Ru2O5 in C2/m | BEEF-vdW | atomic volume: 13.1 Å³/atom
Ag2ClBr in I-42d, (110) surface, 10.6 Å film | HSE06 | theoretical energy gap: 2.74 eV
orthorhombic Ca2O3SSr2 in Imm2 | HSE06 | theoretical energy gap: 4.14 eV
rhombohedral Ga2MgPd4Sc in R-3m | PBEsol | enthalpy of formation: -0.80 eV/atom
Nb4WGe3 in I4/mcm, (101) surface, 11.4 Å film | vdW-DF2 (remark: doubtful: it includes the strain energy of another functional's geometry) | surface formation energy: 1.36 J m⁻²
tetragonal BiS4Sr3 (100) surface in I4/mmm, 9.0 Å film | r²SCAN+SOC | theoretical energy gap: 0.00 eV
tetragonal GaRu4Sc5 in P4/mmm, neutral scandium vacancy (V_Sc) (site 2 of 3), 40-atom cell | OFR2 | electronic DOS in a window of about ±0.4 eV centered on the Fermi energy: 0.775 states/eV per atom
Ta3VPt8Ni4 in I222 | HSE06 | electronic DOS in a window of about ±0.4 eV centered on the Fermi energy: 0.365 states/eV per atom | spin polarization near the Fermi level: -10.68 % | largest single-site spin moment (m_max): 1.658 Bohr magnetons
orthorhombic MnN3Zn2 (100) surface in Cmc21, 9.4 Å film | HSE06 (remark: not the ground state; doubtful) | EA: 4.22 eV
tetragonal AlCuSc2 in P4/mmm, zirconium-on-scandium substitution (Zr_Sc), 2.78% Zr | r2SCAN | electronic DOS in a window of about ±0.4 eV centered on the Fermi energy: 0.640 states/eV per atom
cubic Co4ScZn in F-43m, aluminum-on-zinc substitution (Al_Zn), 1 in 4 | LDA | electronic DOS in a window of about ±0.4 eV centered on the Fermi energy: 1.322 states/eV per atom | spin polarization near the Fermi level: -47.56 % | total spin moment ms of the cell: 14.87 Bohr magnetons | largest single-site spin moment (m_max): 1.006 Bohr magnetons
HfSn2S2Se4, neutral S vacancy in a sheet, 27-atom cell | r2SCAN (remark: doubtful) | EA: 5.27 eV
tetragonal Bi2SbZr4 in I-42d, tin-on-antimony substitution (Sn_Sb), 1 in 4 | PET-OMat-S (machine-learned potential) | ΔE_sub: 0.38 eV
Hf2Si, (10-10) thin film, about 12 Å thick, with Ta for the outermost Hf | PBEsol | electronic DOS in a window of about ±0.2 eV centered on the Fermi energy: 0.823 states/eV per atom
Ga2Sc2Zr, (101) thin film, about 12 Å thick (on the ordered crystal's own axes), with Sn for the outermost Ga | HISS | work function φ: 3.48 eV
HfPt4In in P21/m, Fe substituting for Pt (next to 3 Hf, 1 In and 8 Pt), 1 in 16 | PBEsol | ΔE_sub: 1.17 eV